DFT results

## trigonal Mg3In5Al4C4 in #164
r2SCAN+rVV10 results
cell volume per atom: 16 Å³/atom

## rhombohedral Li3Cu3N2 in #155
r²SCAN results
cell volume per atom: 13 Å³/atom

## trigonal Si3As2PCl3 in #157
r2SCAN+rVV10 results
cell volume per atom: 24 Å³/atom

## monoclinic Sr2VN3 in #15
r²SCAN results
cell volume per atom: 16 Å³/atom

## trigonal ZrNSe in #164
r2SCAN+rVV10 results
cell volume per atom: 17 Å³/atom

## orthorhombic TiWP2 in #44
r²SCAN results
cell volume per atom: 15 Å³/atom

## Ca3Cd3H2 in P4mm
r²SCAN results
cell volume per atom: 21 Å³/atom

## α-ThSi2-type lanthanum disilicide in #141
r²SCAN results
cell volume per atom: 22 Å³/atom

## tetragonal BaMg2SnGe in #129
r2SCAN+rVV10 results
cell volume per atom: 26 Å³/atom

## hexagonal LiMgBS3 in #182
r²SCAN results
cell volume per atom: 16 Å³/atom

## tetragonal Ta2Ni3 in #129
r2SCAN+rVV10 results
cell volume per atom: 13 Å³/atom

## Na2Au8InAl7 in C2
r²SCAN results
cell volume per atom: 21 Å³/atom